Calculations on the Al adatom on Al/Rh-terminated CsCl-type RhAl(110) (ideal cut) with PBEsol + transition-state theory with r2SCAN vibrations (remark: the same calculation in r2SCAN missed its lab check on pure metals' adatoms) yield a lg D_defect (D in cm²/s, 300 °C, ⊥ [001]) of -9.0, a log10 [δ_sD_s (cm³/s)] across [001], 100 °C, stoichiometric compound of -32.3, a log10 [δ_sD_s (cm³/s)] across [001], 300 °C, stoichiometric compound of -24.7 and a log10 [δ_sD_s (cm³/s)] across [001], 400 °C, stoichiometric compound of -22.5.

Calculations on nitrogen substituting for oxygen in amorphous gallium zinc oxide with Ga:Zn = 2:1 (site: O, original bonds: O–Ga 1.84 Å, O–Ga 1.86 Å, O–Ga 1.87 Å) with HSE06 (relaxed in HSE06) (remark: a learned potential made the glass; not checked against measurements, and a related check on crystals missed; the RPA puts such levels lower in energy; one site in one model) yield a charge-state transition level (-/+) under the CBM of 1.61 eV.